formula, space group, system, theory, calculated band gap Eg [eV]
C16F8I2, P21/c, at 8 GPa, HSE06+D3(BJ), 2.6